Relaxed structures from a DFT study of interstitial Ni at the Ga core of the Frank partial of vacancy type in GaAs (F-43m)

They can include metastable forms and reference structures, such as a clean host or a free molecule. Learned potentials proposed many of the starting structures, and made any amorphous part.

The defect in the dipole's cell (As308Ga308Ni, charge -1, net moment 1 μB), relaxed in r2SCAN:
617
Lattice="21.3215 -21.2769 -1.8854 20.0624 21.2769 1.9412 0 0 16.0337" pbc="T T T"
Ga 26.296 -11.034 0.031
As 26.299 -8.574 0.034
Ga 28.546 -7.603 0.011
As 33.079 -7.461 0.036
Ga 7.866 -6.637 0.044
As 28.532 -5.191 0.019
Ga 24.014 -4.533 0.042
As 7.913 -4.17 0.035
Ga 30.604 -3.911 0.001
Ga 10.278 -3.615 -0.034
Ga 3.356 -2.958 0.03
As 24.07 -2.101 0.025
Ga 29.665 -1.718 -0.024
Ga 26.333 -1.232 0.003
As 3.496 -0.473 0.043
As 37.715 -0.353 0.049
As 19.108 -18.34 0.091
Ga 21.496 -17.577 0.093
As 21.587 -15.114 0.072
Ga 23.947 -14.337 0.061
Ga 16.951 -14.096 0.077
As 23.976 -11.872 0.05
As 17.006 -11.632 0.07
Ga 19.353 -10.945 0.065
Ga 12.431 -10.403 0.077
As 19.384 -8.496 0.062
As 12.447 -7.95 0.088
Ga 21.707 -7.751 0.053
Ga 14.815 -7.39 0.058
Ga 35.279 -6.265 0.054
As 21.714 -5.307 0.054
As 14.848 -4.96 0.059
Ga 17.192 -4.327 0.066
As 35.29 -3.738 0.052
Ga 37.644 -2.851 0.056
As 17.239 -1.909 0.088
Ga 19.552 -1.172 0.067
Ga 12.692 -0.599 0.091
Ga 14.948 2.115 0.214
As 12.594 1.735 0.863
Ga 9.479 7.569 1.798
As 7.366 6.181 1.938
As 14.09 7.651 1.924
As 9.54 10.029 1.878
As 16.309 11.024 1.95
Ga 11.692 11.33 1.916
Ga 27.467 -14.291 2.034
As 27.482 -11.786 2.04
Ga 29.692 -10.619 2.016
As 29.768 -8.157 2.032
Ga 25.164 -7.746 2.04
Ga 31.899 -6.786 2.042
As 25.176 -5.287 2.042
Ga 27.451 -4.358 2.027
As 31.897 -4.28 2.04
As 4.502 -3.841 2.033
Ga 6.89 -3.172 2.044
Ga 34.054 -2.95 2.048
As 27.592 -1.892 2.032
Ga 22.983 -1.247 2.048
As 7.159 -0.668 2.034
Ni 29.466 -0.562 2.032
As 34.087 -0.311 2.041
Ga 4.811 0.312 2.026
Ga 31.936 1.016 2.031
As 22.982 1.18 2.045
Ga 25.292 1.949 2.034
As 4.972 2.814 2.008
As 32.16 3.5 2.022
Ga 7.383 3.605 2.013
Ga 34.547 4.044 2.024
As 25.295 4.357 2.024
As 18.534 4.523 2.046
Ga 27.637 4.933 2.021
Ga 20.821 5.303 2.028
As 34.655 6.527 2.013
As 27.721 7.365 2.006
As 20.843 7.742 1.995
Ga 30.1 7.865 2.008
Ga 23.157 8.48 1.999
Ga 16.332 8.581 1.966
As 30.125 10.32 2
As 23.187 10.923 1.984
Ga 25.526 11.605 1.99
Ga 18.612 11.865 1.966
As 25.563 14.051 1.979
As 18.64 14.322 1.956
Ga 20.979 15.104 1.967
As 21.047 17.563 1.959
As 22.681 -18.407 2.101
Ga 17.942 -17.486 2.094
As 25.123 -15.15 2.067
As 18.067 -15.007 2.081
Ga 20.43 -14.273 2.078
As 20.487 -11.809 2.068
As 13.548 -11.334 2.071
Ga 22.826 -11.038 2.057
Ga 15.902 -10.715 2.074
As 22.853 -8.577 2.054
As 15.925 -8.265 2.074
As 8.959 -7.57 2.054
Ga 18.272 -7.621 2.067
Ga 11.309 -6.965 2.062
As 18.296 -5.185 2.07
As 11.325 -4.486 2.065
Ga 20.61 -4.453 2.06
Ga 13.733 -4.115 2.065
As 20.679 -2.016 2.062
As 13.702 -1.721 2.072
Ga 16.076 -1.075 2.08
Ga 38.956 0.457 2.051
As 16.251 1.316 2.092
Ga 18.517 2.093 2.062
Ga 13.985 5.256 2.129
As 11.563 4.748 2.525
As 12.741 1.494 3.382
As 10.852 6.881 3.674
Ga 12.899 8.274 3.91
As 12.898 10.707 3.926
As 15.154 14.247 3.945
As 17.507 17.599 3.949
As 19.969 20.876 3.948
Ga 26.285 -11.034 4.043
As 26.291 -8.571 4.046
As 12.45 -7.938 4.044
Ga 28.523 -7.571 4.027
As 33.084 -7.473 4.043
As 28.519 -5.168 4.043
Ga 24.017 -4.534 4.049
As 35.29 -3.739 4.049
Ga 3.354 -2.96 4.029
As 3.496 -0.477 4.002
Ga 1.161 0.397 3.996
Ga 35.371 0.522 4.036
As 30.536 0.559 4.021
Ga 15.033 2.113 4.027
As 8.556 2.61 4.044
As 35.62 3.054 4.032
Ga 3.753 3.648 3.994
As 28.727 4.123 4.043
As 21.91 4.453 4.039
Ga 31.115 4.486 4.039
Ga 24.216 5.192 4.044
Ga 17.425 5.344 4.048
As 31.209 6.941 4.019
Ga 33.574 7.484 4.02
As 24.269 7.622 4.003
As 17.436 7.778 3.99
Ga 26.608 8.278 3.99
Ga 19.73 8.585 4
As 26.641 10.71 3.988
As 19.747 11.034 3.977
Ga 29.016 11.25 4
Ga 15.134 11.768 3.954
Ga 22.073 11.796 3.985
As 22.12 14.251 3.975
Ga 24.472 14.966 3.984
Ga 17.469 15.129 3.958
Ga 19.875 18.399 3.957
As 19.109 -18.341 4.102
Ga 21.497 -17.582 4.106
As 21.586 -15.117 4.085
Ga 23.945 -14.341 4.074
Ga 16.947 -14.103 4.082
As 23.969 -11.874 4.063
As 17.005 -11.639 4.075
Ga 19.352 -10.948 4.072
Ga 12.437 -10.39 4.06
As 19.385 -8.498 4.069
Ga 21.708 -7.753 4.06
Ga 14.814 -7.37 4.084
Ga 7.862 -6.642 4.06
Ga 35.281 -6.268 4.059
As 21.717 -5.309 4.06
As 14.839 -4.934 4.093
Ga 17.189 -4.324 4.076
As 7.903 -4.176 4.064
Ga 30.602 -3.908 4.077
Ga 37.644 -2.85 4.063
As 24.072 -2.103 4.068
As 17.24 -1.906 4.066
Ga 29.667 -1.715 4.086
Ga 19.551 -1.166 4.057
Ga 26.337 -1.239 4.067
Ga 12.699 -0.791 4.131
As 37.715 -0.352 4.054
Ga 8.241 0.106 4.148
As 26.377 1.146 4.057
As 19.556 1.264 4.092
Ga 21.855 2.019 4.051
As 15.164 4.506 4.091
Ga 10.27 -3.648 4.17
Ga 11.033 3.097 4.247
As 10.345 -1.233 4.81
Ga 28.583 1.836 4.806
Ga 9.561 7.334 5.793
As 9.603 9.883 5.836
As 7.351 6.146 5.902
As 13.995 7.526 5.945
Ga 11.692 11.309 5.926
Ga 27.5 -14.312 6.049
As 27.494 -11.802 6.037
Ga 29.722 -10.664 5.96
As 29.777 -8.186 6.006
Ga 27.419 -4.364 6.049
As 4.47 -3.853 6.041
As 27.755 -1.936 6.04
As 34.136 -0.342 6.044
Ga 4.667 0.334 6.028
Ga 25.213 1.92 6.046
As 4.954 2.817 5.998
As 32.155 3.423 6.029
Ga 7.379 3.599 6.018
Ga 34.53 4.028 6.034
As 25.336 4.348 6.034
Ga 27.665 5.066 6.027
Ga 20.803 5.292 6.044
As 34.651 6.515 6.026
As 27.708 7.462 6.015
As 20.855 7.734 6
Ga 30.104 7.888 6.017
Ga 16.247 8.515 5.985
Ga 23.165 8.481 6.005
As 30.132 10.339 6.009
As 23.188 10.922 5.991
As 16.285 10.98 5.965
Ga 25.531 11.586 5.998
Ga 18.591 11.844 5.978
As 25.564 14.037 5.991
As 18.629 14.307 5.966
Ga 20.97 15.096 5.974
As 21.043 17.559 5.964
As 22.692 -18.405 6.114
Ga 17.937 -17.486 6.102
As 25.14 -15.15 6.076
As 18.062 -15.007 6.09
Ga 20.424 -14.274 6.086
As 20.483 -11.81 6.077
As 13.539 -11.315 6.077
Ga 22.819 -11.04 6.067
Ga 15.9 -10.728 6.079
As 22.847 -8.58 6.064
As 15.927 -8.285 6.076
Ga 25.157 -7.754 6.051
As 8.974 -7.577 6.064
Ga 18.271 -7.626 6.074
Ga 11.358 -7.092 6.076
Ga 31.91 -6.812 6.051
As 25.16 -5.302 6.053
As 18.293 -5.192 6.076
As 11.409 -4.667 6.082
Ga 20.607 -4.459 6.065
As 31.928 -4.308 6.071
Ga 13.744 -4.011 6.099
Ga 6.837 -3.171 6.06
Ga 34.086 -2.968 6.059
As 20.644 -2.024 6.074
As 13.849 -1.569 6.139
Ga 22.95 -1.255 6.066
Ga 16.197 -1.034 6.087
As 6.919 -0.648 6.081
Ga 38.962 0.454 6.061
Ga 31.962 0.885 6.055
As 22.935 1.172 6.056
As 16.051 1.368 6.132
Ga 18.382 2.109 6.08
As 18.504 4.535 6.072
Ga 13.89 5.077 6.078
As 12.102 3.439 6.386
As 10.371 -1.189 7.341
Ga 28.607 1.83 7.279
As 10.708 6.879 7.85
Ga 12.827 8.213 7.938
As 12.881 10.67 7.937
Ga 26.295 -11.038 8.046
As 26.297 -8.579 8.05
Ga 28.545 -7.611 8.027
As 28.52 -5.202 8.039
Ga 30.569 -3.883 8.05
Ga 10.278 -3.615 7.983
Ga 3.356 -2.957 8.047
Ga 29.54 -1.705 8.039
Ga 26.369 -1.229 8.036
Ga 8.313 0.21 7.97
Ga 1.162 0.398 8.036
As 30.53 0.499 8.032
As 26.394 1.154 8.036
As 8.591 2.823 8.039
As 35.617 3.049 8.039
Ga 3.773 3.649 8.005
As 28.733 4.126 8.013
As 21.918 4.453 8.044
Ga 31.122 4.484 8.022
Ga 24.22 5.195 8.02
As 31.21 6.941 8.018
Ga 33.571 7.497 8.024
As 24.266 7.624 8.017
As 17.446 7.778 7.985
Ga 26.606 8.275 8.036
Ga 19.738 8.583 7.994
As 26.638 10.707 8.014
As 19.749 11.031 7.982
Ga 29.01 11.248 8.013
Ga 15.112 11.761 7.959
Ga 22.072 11.792 7.991
As 15.149 14.247 7.954
As 22.112 14.246 7.981
Ga 24.461 14.957 7.988
Ga 17.466 15.131 7.965
As 17.509 17.602 7.957
Ga 19.881 18.404 7.967
As 19.994 20.881 7.958
As 19.106 -18.341 8.107
Ga 21.494 -17.578 8.11
As 21.585 -15.115 8.089
Ga 23.945 -14.339 8.078
Ga 16.948 -14.099 8.094
As 23.975 -11.874 8.067
As 17.004 -11.635 8.087
Ga 19.351 -10.947 8.081
Ga 12.431 -10.403 8.094
As 19.384 -8.497 8.079
As 12.447 -7.95 8.105
Ga 21.707 -7.752 8.069
As 33.085 -7.468 8.061
Ga 14.815 -7.39 8.075
Ga 7.866 -6.636 8.061
Ga 35.281 -6.265 8.073
As 21.714 -5.307 8.07
As 14.848 -4.96 8.076
Ga 24.014 -4.539 8.058
Ga 17.192 -4.327 8.083
As 7.913 -4.17 8.052
As 35.293 -3.737 8.073
Ga 37.646 -2.85 8.075
As 24.099 -2.105 8.057
As 17.236 -1.909 8.107
Ga 19.547 -1.171 8.09
Ga 12.69 -0.599 8.107
As 3.496 -0.473 8.06
As 37.709 -0.352 8.065
Ga 35.36 0.518 8.063
As 19.56 1.259 8.055
Ga 21.856 2.019 8.059
Ga 10.698 4.38 8.143
As 15.107 4.518 8.119
Ga 17.38 5.348 8.081
Ga 14.947 2.115 8.23
As 12.593 1.735 8.879
Ga 9.478 7.569 9.814
As 14.091 7.65 9.94
As 9.539 10.028 9.895
Ga 11.694 11.323 9.937
Ga 29.692 -10.62 10.033
As 29.768 -8.158 10.049
Ga 27.42 -4.381 10.044
As 27.734 -1.95 10.048
Ga 4.812 0.312 10.042
Ga 31.873 0.994 10.048
As 4.972 2.814 10.025
As 32.155 3.478 10.039
Ga 7.383 3.605 10.029
Ga 34.54 4.034 10.041
As 25.298 4.36 10.041
Ga 27.642 4.928 10.038
Ga 20.818 5.306 10.045
As 7.366 6.181 9.955
As 34.652 6.52 10.03
As 27.723 7.361 10.023
As 20.842 7.744 10.012
Ga 30.102 7.864 10.025
Ga 23.155 8.484 10.015
Ga 16.332 8.58 9.982
As 30.125 10.319 10.016
As 23.186 10.926 10.001
As 16.31 11.023 9.966
Ga 25.526 11.606 10.007
Ga 18.612 11.865 9.983
As 25.563 14.052 9.996
As 18.641 14.322 9.972
Ga 20.979 15.104 9.984
As 21.048 17.564 9.975
As 22.68 -18.407 10.117
Ga 17.939 -17.488 10.111
As 25.123 -15.15 10.084
As 18.065 -15.009 10.098
Ga 20.428 -14.276 10.095
Ga 27.467 -14.292 10.051
As 20.484 -11.812 10.085
As 27.481 -11.787 10.056
As 13.549 -11.334 10.087
Ga 22.822 -11.043 10.073
Ga 15.902 -10.715 10.09
As 22.847 -8.584 10.071
As 15.925 -8.266 10.091
Ga 25.158 -7.762 10.057
As 8.959 -7.57 10.07
Ga 18.273 -7.621 10.084
Ga 11.308 -6.966 10.079
Ga 31.898 -6.785 10.059
As 25.158 -5.31 10.059
As 18.297 -5.185 10.087
As 11.325 -4.486 10.082
Ga 20.611 -4.452 10.076
As 31.896 -4.274 10.057
Ga 13.732 -4.115 10.082
As 4.502 -3.84 10.05
Ga 6.89 -3.172 10.061
Ga 34.057 -2.936 10.065
As 20.685 -2.015 10.079
As 13.698 -1.722 10.089
Ga 22.992 -1.247 10.065
Ga 16.071 -1.075 10.097
As 7.159 -0.668 10.051
As 34.065 -0.303 10.058
Ga 38.951 0.456 10.068
As 22.984 1.181 10.062
As 16.248 1.316 10.108
Ga 25.292 1.953 10.05
Ga 18.513 2.095 10.079
As 18.532 4.524 10.062
Ga 13.984 5.255 10.145
As 11.563 4.748 10.541
As 12.74 1.494 11.399
As 10.852 6.88 11.691
Ga 12.901 8.268 11.927
As 12.903 10.7 11.943
Ga 28.522 -7.579 12.045
Ga 3.355 -2.96 12.046
As 3.495 -0.477 12.018
Ga 1.161 0.396 12.012
Ga 15.031 2.113 12.044
As 35.617 3.051 12.049
Ga 3.753 3.648 12.011
As 31.21 6.939 12.035
Ga 33.575 7.484 12.036
As 24.268 7.625 12.018
As 17.435 7.779 12.007
Ga 26.608 8.278 12.005
Ga 19.73 8.586 12.017
As 26.641 10.71 12.004
As 19.748 11.034 11.995
Ga 29.016 11.25 12.016
Ga 15.136 11.767 11.971
Ga 22.073 11.796 12.003
As 15.157 14.246 11.962
As 22.12 14.252 11.992
Ga 24.472 14.967 12.001
Ga 17.472 15.129 11.975
As 17.511 17.599 11.966
Ga 19.876 18.4 11.974
As 19.967 20.877 11.965
As 19.108 -18.342 12.118
Ga 21.497 -17.582 12.122
As 21.585 -15.118 12.101
Ga 23.944 -14.343 12.091
Ga 16.947 -14.104 12.1
As 23.968 -11.876 12.08
As 17.005 -11.639 12.092
Ga 26.284 -11.038 12.061
Ga 19.352 -10.948 12.089
Ga 12.437 -10.39 12.076
As 26.289 -8.577 12.064
As 19.385 -8.498 12.086
As 12.45 -7.938 12.061
Ga 21.709 -7.753 12.077
As 33.09 -7.481 12.051
Ga 14.814 -7.37 12.1
Ga 7.862 -6.642 12.077
Ga 35.283 -6.267 12.073
As 21.716 -5.308 12.078
As 28.507 -5.181 12.056
As 14.839 -4.934 12.109
Ga 24.018 -4.541 12.067
Ga 17.189 -4.324 12.092
As 7.903 -4.176 12.081
Ga 30.567 -3.88 12.061
As 35.293 -3.738 12.061
Ga 37.646 -2.85 12.078
As 24.101 -2.107 12.07
As 17.236 -1.906 12.08
Ga 29.538 -1.703 12.054
Ga 19.547 -1.165 12.068
Ga 26.372 -1.235 12.068
Ga 12.697 -0.79 12.148
As 37.709 -0.352 12.071
As 30.531 0.499 12.064
Ga 35.36 0.52 12.053
As 26.393 1.148 12.063
As 19.554 1.265 12.107
Ga 21.852 2.021 12.065
As 8.555 2.61 12.06
As 28.734 4.12 12.062
As 15.163 4.506 12.108
As 21.909 4.455 12.054
Ga 31.121 4.482 12.053
Ga 24.215 5.196 12.058
Ga 17.424 5.345 12.065
Ga 10.27 -3.648 12.188
Ga 8.24 0.107 12.165
Ga 11.033 3.097 12.264
As 10.345 -1.233 12.828
Ga 28.606 1.829 12.814
Ga 9.561 7.332 13.81
As 7.351 6.146 13.919
As 9.602 9.881 13.853
Ga 11.693 11.303 13.939
Ga 29.722 -10.665 13.978
As 29.778 -8.187 14.024
Ga 31.91 -6.812 14.048
As 31.927 -4.308 14.039
Ga 4.666 0.333 14.045
Ga 31.961 0.884 14.043
As 4.953 2.817 14.015
As 32.154 3.422 14.049
Ga 7.378 3.599 14.035
As 25.336 4.348 14.043
Ga 27.665 5.066 14.043
As 34.65 6.515 14.043
As 13.996 7.524 13.964
As 27.708 7.462 14.029
As 20.855 7.734 14.017
Ga 30.104 7.888 14.032
Ga 16.248 8.515 14.003
Ga 23.165 8.481 14.022
As 30.132 10.338 14.024
As 23.188 10.922 14.008
As 16.286 10.979 13.983
Ga 25.531 11.586 14.014
Ga 18.592 11.843 13.995
As 25.564 14.037 14.008
As 18.63 14.307 13.983
Ga 20.971 15.096 13.991
As 21.044 17.559 13.981
As 22.692 -18.405 14.131
Ga 17.939 -17.486 14.119
As 25.141 -15.15 14.094
As 18.063 -15.006 14.107
Ga 20.425 -14.274 14.103
Ga 27.501 -14.312 14.066
As 20.483 -11.81 14.094
As 27.494 -11.802 14.055
As 13.538 -11.314 14.094
Ga 22.82 -11.039 14.084
Ga 15.9 -10.728 14.096
As 22.847 -8.58 14.082
As 15.927 -8.285 14.093
Ga 25.157 -7.754 14.069
As 8.974 -7.577 14.081
Ga 18.271 -7.626 14.091
Ga 11.358 -7.092 14.093
As 25.16 -5.302 14.073
As 18.293 -5.192 14.093
As 11.409 -4.667 14.099
Ga 20.607 -4.458 14.083
Ga 27.419 -4.364 14.061
Ga 13.744 -4.011 14.116
As 4.469 -3.854 14.059
Ga 6.836 -3.171 14.077
Ga 34.085 -2.968 14.068
As 20.644 -2.024 14.078
As 27.756 -1.936 14.071
Ga 22.95 -1.255 14.062
Ga 16.197 -1.033 14.103
As 6.918 -0.648 14.097
As 34.135 -0.342 14.072
Ga 38.962 0.454 14.076
As 22.935 1.172 14.064
As 16.051 1.369 14.148
Ga 25.213 1.92 14.052
Ga 18.381 2.109 14.096
Ga 34.53 4.028 14.052
As 18.504 4.535 14.089
Ga 13.891 5.076 14.096
Ga 20.803 5.292 14.061
As 13.849 -1.569 14.156
As 12.102 3.439 14.403
Ga 28.583 1.838 15.287
As 10.371 -1.189 15.359
As 10.708 6.878 15.867
Ga 8.312 0.21 15.987
As 26.378 1.152 16.042
Ga 3.773 3.649 16.021
As 28.727 4.129 16.032
Ga 31.116 4.487 16.036
Ga 24.222 5.191 16.034
As 31.209 6.943 16.034
Ga 33.57 7.498 16.041
As 24.267 7.621 16.032
As 17.446 7.777 16.003
Ga 12.826 8.212 15.956
Ga 19.738 8.582 16.012
As 12.881 10.67 15.953
As 26.638 10.707 16.03
As 19.749 11.03 16
Ga 29.01 11.247 16.029
Ga 15.112 11.762 15.976
Ga 22.073 11.791 16.009
As 15.149 14.247 15.97
As 22.112 14.245 15.999
Ga 24.461 14.956 16.005
Ga 17.466 15.131 15.982
As 17.509 17.602 15.973
Ga 19.881 18.404 15.983
As 19.994 20.881 15.974
Ga 1.163 0.398 16.052
Ga 35.371 0.52 16.08
As 30.534 0.557 16.076
As 19.562 1.259 16.07
Ga 21.859 2.017 16.073
As 8.591 2.822 16.056
As 35.619 3.051 16.056
As 15.108 4.518 16.137
As 21.918 4.451 16.059
Ga 17.381 5.347 16.099
Ga 26.606 8.275 16.051
Ga 10.699 4.379 16.16
